DFT results

Within r2SCAN+rVV10, Sr2MnSnO6 (I4/m) (remark: doubtful) is found to have an average electron effective mass of 0.68 mₑ. Within WC, Ba2SrMgS4 (Cmmm, orthorhombic) is found to have an average electron effective mass of 0.25 mₑ. Within LDA, Cs2BaSn2Te4 (C2/m, monoclinic) is found to have an average electron effective mass of 0.25 mₑ. Within MN15-L, Fr2Cs6Te3Se (Fmm2, orthorhombic) is found to have an average electron effective mass of 0.33 mₑ. Within optPBE-vdW, Zn2GaPN4 (I-4, tetragonal) is found to have an average electron effective mass of 0.28 mₑ. Within r2SCAN, Al2GaB2P5 (Cm, monoclinic) is found to have an average electron effective mass of 0.34 mₑ. CsZnScF6 (P312) was studied in PBEsol, where its average electron effective mass equals 0.67 mₑ. MgAlInS4 (P222, orthorhombic) was studied in r2SCAN+D3(BJ), where its average electron effective mass equals 0.27 mₑ. Within SG4, KTiF5 (Immm, orthorhombic) (remark: doubtful) is found to have an average electron effective mass of 3.99 mₑ. Within PBEsol, Rb2AcYTe3S (Pm, monoclinic) is found to have an average electron effective mass of 0.49 mₑ. Within PBEsol, Zn6SeTe5 (Pmm2, orthorhombic) is found to have an average electron effective mass of 0.09 mₑ. Within optB88-vdW, Rb2Cd2SSe2 (C2/m, monoclinic) is found to have an average electron effective mass of 0.21 mₑ. Within TASK, half-Heusler NbFeBi is found to have an average electron effective mass of 0.36 mₑ. ZnAlPO (Pca21, orthorhombic) was studied in r2SCAN, where its average electron effective mass equals 0.26 mₑ. TaPtTl (F-43m, cubic) was studied in MS2, where its average electron effective mass equals 0.68 mₑ. Sr2SiSe5 (Cm, monoclinic) was studied in PBEsol, where its average electron effective mass equals 0.79 mₑ.